When Cu1 Rh1 (space group P-3m1, No. 164) is calculated with WC+SOC, the density of states within about 0.2 eV of the Fermi energy is 1.084 states/eV per atom and the Fermi velocity averaged over the Fermi surface is 3.353 10⁵ m/s.
When Al3 Pt2 (space group P-3m1, No. 164) (uniaxial strain ε = +1% along [0001]) is calculated with LDA, the density of states within about 0.2 eV of the Fermi energy is 0.171 states/eV per atom.
When La1 Ni2 Si2 (space group I4/mmm, No. 139) is calculated with revPBE, the density of states within about 0.2 eV of the Fermi energy is 0.757 states/eV per atom.
When La1 Rh2 Si2 (space group I4/mmm, No. 139) is calculated with LDA, the density of states within about 0.2 eV of the Fermi energy is 0.513 states/eV per atom.